compound, symmetry, case, theory, remark, result
SiH₃CH₃* → SiH₂CH₃* + H* on Ni/Si-terminated NiSi(111) with 2.6 preadsorbed PF₃ per nm², -, 1.16 nm² cell, rev-vdW-DF2, -, Si-H distance in the transition state (breaking bond) 1.98 Å; magnitude of the transition state's imaginary frequency (rigid slab) 454 cm-1; net Bader charge on the adsorbate in the transition state -0.15 e; zero-point correction to the forward barrier -0.07 eV
am-In₂O₃, -, "O atom (neighbours In at 2.07 Å (which has 5 O), In at 2.12 Å (5 O), In at 2.17 Å (6 O), In at 2.29 Å (5 O); 2.72 Å from the defect) at interstitial H (charge -1; as H on metal; nearest metals In at 1.7 Å, In at 3.1 Å, In at 3.1 Å, In at 3.2 Å and In at 3.5 Å)", r²SCAN ΔSCF, "not checked against measurements; a learned potential made the glass; usually not the lowest form at this charge; includes a lasting rearrangement of the glass; without the cell's charged background, about 0.2 eV higher per unit of positive charge", core-level O 1s binding-energy shift (relative to its element's mean in the defect-free film) -0.31 eV
cubic Sc₂O₃, Ia3̄, "Hᵢ–Mg_Sc center, charge 0, C1 symmetry, atom: the defect's Mg, with 1 H and 6 O as neighbours", DFT (r2SCAN), -, "single-atom (Einstein) wavenumber (stiffest axis, with all other atoms held) 358 cm-1; single-atom (Einstein) wavenumber (middle axis, with all other atoms held) 335 cm-1; single-atom (Einstein) wavenumber (softest axis, with all other atoms held) 310 cm-1"
"hydroxylated monoclinic HfO2(-111), with 2.3 terminal OH and 2.3 bridging OH per nm²", -, "C atom (in C6H17HfN2O; bonded to 3 H and N; one of 2 alike) of the adsorbed product of the step O-Hf(NEtMe)3* + H2O → O-Hf(NEtMe)2(OH)* + HNEtMe (earlier: Hf(NEtMe)4 binds at O-H and loses NEtMe as HNEtMe), coverage 0.76 per nm²", r²SCAN ΔSCF on r²SCAN+rVV10 geometries, not checked against measurements; the product may have lower forms, "core-level C 1s binding-energy shift (relative to C bonded to 3 H and N in gaseous Hf(NEtMe)4, a mean over 4 such atoms) -0.03 eV; initial-state part of the C 1s shift (relative to C bonded to 3 H and N in gaseous Hf(NEtMe)4, a mean over 4 such atoms) 0.56 eV; final-state (screening) part of the C 1s shift (relative to C bonded to 3 H and N in gaseous Hf(NEtMe)4, a mean over 4 such atoms) -0.59 eV"
zinc-blende GaP, F-43m, "Au on Ga's site, in its lowest form at each charge", hybrid DFT (HSE06), the spin is unsure; not checked against measurements, "relaxation volume (charge 0) 2.7 Å³; slope of the formation energy with tensile biaxial strain in the (001) plane (charge 0, minimum over orientations) -56 meV/%; slope of the formation energy with tensile biaxial strain in the (001) plane (charge 0, maximum over orientations) 3 meV/%; slope of the formation energy with tensile strain under uniaxial stress along [110] (charge 0, minimum over orientations) -66 meV/%; slope of the formation energy with tensile strain under uniaxial stress along [110] (charge 0, maximum over orientations) 12 meV/%"
VN, P-6m2, interstitial Be, DFT (r2SCAN), a structure wasn't relaxed in its final electronic state, Bader charge of Be 1.31 e; magnetic moment of Be 0 μB; relaxation volume 6.3 Å³; shortest Be-N distance 1.59 Å
"In-Ga-Zn oxide (amorphous, 10:1:1 metal atomic ratio)", -, "Zn atom (bonded to 4 O and 1 H; to 4 O without the defect; 2.19 Å from the defect) at interstitial H (charge -1; as H on metal; nearest metals In at 1.7 Å, Zn at 2.2 Å, Ga at 3.0 Å, In at 3.1 Å and In at 3.5 Å)", DFT (r2SCAN), such values missed their lab check; a learned potential made the glass; usually not the lowest form at this charge; includes a lasting rearrangement of the glass, quadrupole coupling C_Q of ⁶⁷Zn -16.7 MHz; field-gradient asymmetry η 0.82
3C-SiC(001)-2×1:H, -, "reaction NH3(g) + H* → NH2* + H2(g) (exchange with a surface group; the two bonds swap partners) at a surface Si atom, 1.52 nm² cell", transition-state theory on RPBE//r²SCAN+rVV10, not checked against measurements, "log10 of the rate of crossing the barrier in s⁻¹ (from the gas at 1 Torr, per free site, 1100 °C) -4.9; log10 of the rate of crossing the barrier in s⁻¹ (from the gas at 1 Torr, per free site, 1350 °C) -3.7; log10 of the rate of crossing the barrier in s⁻¹ (from the gas at 1 Torr, per free site, 1600 °C) -2.9"
"In-Ga-Zn oxide (amorphous, 1:4:1 metal atomic ratio)", -, metal with a share of the trapped electrons at an O vacancy (charge 0), DFT (r2SCAN), "such values missed their lab check, which had only other elements; a learned potential made the glass; some sites may ionize in a larger cell; some sites include a lasting rearrangement of the glass", size of the quadrupole coupling C_Q of ¹¹⁵In (mean over 10 sites where that is In) 263 MHz; size of the quadrupole coupling C_Q of ¹¹⁵In (lowest of 10 sites where that is In) 93 MHz; size of the quadrupole coupling C_Q of ¹¹⁵In (highest of 10 sites where that is In) 483 MHz; scatter (1σ) of the size of the quadrupole coupling C_Q of ¹¹⁵In (over 10 sites where that is In) 125 MHz
α-cristobalite SiO₂(101) with 4.9 Q³ silanols/nm², -, "Sb atom (in C4H11N2Sb; bonded to 2 N, and to O of the surface) of the adsorbed product of the step O-Sb(NMe2)2* + H → O-Sb(NMe2)(NMeCH2)* + H2 (earlier: Sb(NMe2)3 binds at O-H and loses NMe2 as HNMe2), coverage 0.61 per nm²", r²SCAN ΔSCF on r²SCAN+rVV10 geometries, "not checked against measurements; the product may have lower forms; less sure, as electrons probably drifted into a level that the hole pulls down", core-level Sb 3d5/2 binding-energy shift (relative to Sb bonded to 3 N in gaseous Sb(NMe2)3) 0.93 eV; final-state (screening) part of the Sb 3d5/2 shift (relative to Sb bonded to 3 N in gaseous Sb(NMe2)3) -0.64 eV
Ga vacancy with added H near the interface of SiO₂ on the polar faces of GaN, -, "3.3 Å into the GaN from interface 1, the Ga face, (0001), of GaN against SiO2", hybrid DFT (HSE06), one site in one model; the defect moves or rebonds away from this site; an unsure charge correction; not checked against measurements, binding energy (positive if bound) relative to a free H atom (charge +4 before and after) 4.42 eV; binding energy (positive if bound) relative to a free H atom (Fermi level at the VBM of GaN) 4.21 eV
β-PbF₂ (111) facet, -, "ligand transfer F* + SiCl2(CH3)2 → Cl* + SiFCl(CH3)2, which hands Cl to a top Pb atom (originally bonded to 7 F), 1.35 nm² cell", rev-vdW-DF2//r²SCAN+rVV10, r2SCAN+rVV10 missed its lab check on barriers; a barrierless path may exist; a lower path may exist; a more strongly bound state lies off this path, "overall barrier (largest rise from any state to a later one, desorption included) 0.28 eV"